Within GGA-PBEsol, Nb1 O4 Y1 (P2/c, #13) is found to have a m$_{e}$* of 1.81 mₑ.

Within GGA-PBEsol, a neutral Ni monovacancy (VNi) in Co1 Cu1 Ni1 (I4mm, #107) (simulation box of 27 atoms) is found to have a mean density of states in a window of roughly ±0.4 eV centred on E$_{F}$ of 1.026 states/eV per atom, a spin polarization near the Fermi level of -62.79 %, a net magnetic moment of the simulation cell (spin only) of 19.19 μB and a largest local spin magnetic moment μ$_{spin}$ of 1.768 μB.

Within GGA-PBE, a Fe substitutional on vanadium (Fe$_{\mathrm{V}}$) in O1 V1 (I4/mmm, #139) (sublattice concentration 1/16) is found to have a ΔE$_{sub}$ of 1.1 eV.

A Ti substitutional on Al (TiAl) in cubic AlF$_{3}$ (sublattice concentration 1/8) was studied in rSCAN, where its theoretical largest spacing between adjacent energy levels near the Fermi level equals 4.957 eV and its theoretical energy separation between the highest filled and lowest empty states equals 0.888 eV. In the lab, undoped AlF3 (R-3c) shows a band gap of 11.0 eV (approximate value).

The (010) surface plane of Ge1 N4 Si2 (P2$_{1}$/m, #11) (4.4 Å thick film) was studied in GGA-PBE, where its E$_{vac}$ − E$_{CBM}$ equals 5.1 eV.

Within RPBE, an atomically thin sheet of Fe1 Se1 (P4/nmm, #129) (2-layer-thick film) (remark: doubtful) is found to have a mean density of states in a window of roughly ±0.2 eV centred on E$_{F}$ of 0.742 states/eV per atom.

Within PET-OMat-S (machine-learned potential), a neutral Si-on-Sn antisite (SiSn) in ordered Si$_{0.5}$Ge$_{0.375}$Sn$_{0.125}$ (P3m1, #156) (supercell size: 32 atoms, reference: pure elements) is found to have a formation energy of -0.4 eV.

Ag1 Li1 S1 (F$\bar{4}$3m, #216) was studied in PBE+D3, where its bulk modulus B$_{0}$ equals 58 GPa.

Within r²SCAN, ordered In$_{0.625}$Al$_{0.25}$Ga$_{0.125}$Te (C2, #5) (remark: doubtful: the cell and its end members may not have kept one structure) is found to have an enthalpy of mixing ΔH$_{mix}$ from the C2 end members In$_{5}$Ga$_{3}$Te$_{8}$ and In$_{5}$Al$_{3}$Te$_{8}$ of -37.68 meV per atom.

Ge1 Mg3 N6 Si2 (P31m, #157) was studied in GGA-PBEsol, where its m$_{e}$* equals 0.25 mₑ.

Within GGA-PBE, ordered Mg$_{0.75}$Zn$_{0.25}$O (Cmmm, #65) is found to have a ΔH$_{f}$ of -2.3 eV atom⁻¹.

An atomically thin sheet of ordered InSe$_{0.5}$S$_{0.5}$ (P3m1, #156) (2-layer-thick film) was studied in optB88-vdW, where its E$_{vac}$ − E$_{CBM}$ equals 4.8 eV.

C3 N3 Nb3 Ta2 W1 (P31m, #157) was studied in r²SCAN, where its atomic volume equals 11 Å³/atom.

Within GGA-PBE, the (11-20) surface of GaAlNP (R3m) (3.5 Å film) is found to have a surface energy γ of 0.4 J m⁻².

A N substitutional on S (NS) in Mo1 S1 Se3 Ta1 (P3m1, #156) (sublattice concentration 1/4) was studied in rev-vdW-DF2, where its mean density of states in a window of roughly ±0.4 eV centred on E$_{F}$ equals 0.424 states/eV per atom.

A Bi substitutional on Ti (BiTi) in macedonite (PbTiO$_{3}$) (12.5% Bi substitution) was studied in GGA-PBEsol, where its net magnetic moment of the simulation cell (spin only) equals 0.999 μB and its largest local spin magnetic moment μ$_{spin}$ equals 0.183 μB.

Within SevenNet-l3i5 (machine-learned potential), a neutral Cu-on-Sc antisite in 2H-ScCuO2 (P63/mmc) (32-atom cell, from the pure elements) is found to have a formation energy of 7.8 eV.

An atomically thin sheet of Hf1 Se4 Sn1 (C2/m, #12) (1L) was studied in HSE06@PBE, where its theoretical smallest valence-to-conduction band gap at the same k-point equals 1.757 eV.

In1 Ni1 Zn1 Zr2 (Cmmm, #65) was studied in GGA-PBE, where its mean density of states in a window of roughly ±0.4 eV centred on E$_{F}$ equals 0.655 states/eV per atom.

4H-ZnSe (P6$_{3}$mc, #186) was studied in HSE06@PBE, where its theoretical smallest valence-to-conduction band gap at the same k-point equals 2.337 eV. Experimentally, ZnSe (F-43m) has a band gap of 2.8 eV (0 K).

Within GGA-PBEsol, a neutral O monovacancy (VO) (next to 2 Ti) in O6 Sr2 Ta1 Ti1 (P4/mmm, #123) (supercell size: 30 atoms, reference: pure elements) is found to have a formation energy of 6.4 eV.

Within GGA-PBE, the (001) surface plane of Co1 Fe2 Mn1 Ni2 (P2/m, #10) (6.1 Å thick film) is found to have a work function of 4.8 eV.

Within SCAN, a Zn substitutional on Si (Zn$_{\mathrm{Si}}$) (site 3 of 4) in Si4 Ti1 V1 (P2$_{1}$/m, #11) (12.5% Zn substitution) is found to have a mean density of states in a window of roughly ±0.4 eV centred on E$_{F}$ of 0.319 states/eV per atom.

Al6 In1 (C2/m, #12) was studied in GGA-PBEsol, where its lattice parameter a equals 9.475 Å, its lattice parameter b equals 2.925 Å, its c equals 8.936 Å, its calculated density equals 3.723 g/cm^3, its mean nearest-neighbour (NN) spacing equals 2.847 Å and its lattice angle β of the conventional cell equals 94.68 deg.